First-principles data

[r2SCAN] InGaNAs in Pmc21, (110) surface, 13.2 Å film: electron affinity (EA) = 4.6 eV
[PBEsol] TiTa2W2Mo4 in C2/m: electronic density of states near the Fermi level (within about 0.2 eV) = 0.542 states/eV per atom, Hill shear modulus = 109.4 GPa, E_Hill = 286.5 GPa, Poisson's ratio νH in the Hill approximation = 0.310, longitudinal wave speed cL in a polycrystal = 5.415 km/s, transverse wave speed cT in a polycrystalline solid = 2.844 km/s
[HSE06] Ag3In in No. 59 (remark: doubtful: it includes the strain energy of another functional's geometry): ΔEf = -0.1 eV/atom
[r2SCAN] Ba2CoAgN in No. 123: a-axis lattice constant = 5.797 Å, c lattice constant = 3.528 Å
[PBEsol] Ba2Zn in No. 140: electronic density of states near the Fermi level (within about 0.2 eV) = 1.125 states/eV per atom
[HSE06] Na2TlPO4 in No. 121, (100) surface plane, 5.6 Å film: electron affinity (EA) = 2.0 eV
[r2SCAN+SOC] YIrGa in No. 62: electronic density of states near the Fermi level (within about 0.4 eV) = 0.551 states/eV per atom
[HSE06] Ba2Zr2O5 in No. 123: calculated largest Eg near the Fermi energy = 2.526 eV